DFT results

| Crystal | Space group | Case | Functional | Remark | Substitution energy E_sub [eV] |
|---|---|---|---|---|---|
| Ta4SiSe8 | F-43m | Bi substituting for Si, 1 in 4 | PBEsol | - | 0.06 |
| ordered Cd0.25Hg0.75S | Pmn21 | Zn substituting for Cd, 1 in 4 | r2SCAN | - | -0.28 |
| ordered AuBr0.5I0.5 | Cmme | Co substituting for Au (6-fold site), 1 in 16 | r2SCAN+rVV10 | - | 0.61 |
| Be2Hf intermetallic | P6/mmm | As substituting for Be, 1 in 24 | PBEsol | - | -2.38 |
| lead tin selenide (Pb3SnSe4) | Pmn21 | Sb substituting for Pb (site 1 of 2), 1 in 12 | PBEsol+SOC | doubtful: it includes the strain energy of another functional's geometry | 0.79 |
| sodium chromium chloride (Na3CrCl6) | P-31c | Br substituting for Cl, 1 in 24 | PBEsol | - | 0.40 |
| CdZn4O5 | I-4m2 | Cu substituting for Zn (site 1 of 2), 1 in 20 | r2SCAN | - | 2.50 |
| tetragonal YSi2 | - | Ta substituting for Y, 1 in 10 | PBEsol | - | 2.79 |
| scandium iron cobalt antimonide (ScFeCo2Sb2) | Pmn21 | Rh substituting for Co (next to 1 Fe, 4 Sb and 3 Sc), 1 in 8 | r2SCAN | - | -0.95 |
| MgCd5S4Te2 | P3m1 | Sb substituting for Te (next to 4 Cd), 1 in 8 | HSE06 | doubtful: it includes the strain energy of another functional's geometry | 1.67 |
| BaPt3Cu2 | P6/mmm | La substituting for Ba, 1 in 6 | optPBE-vdW | doubtful: it includes the strain energy of another functional's geometry | -1.03 |
| WMo3S7Te | Pm | Nb substituting for Mo (site 2 of 3), 1 in 12 | r2SCAN+D3(BJ) | - | -0.57 |